- indium scandium oxide (InSc3O6) (Cm, no. 8), +1.2% equibiaxial strain in (010): DFT-PBE me* 0.60 m_0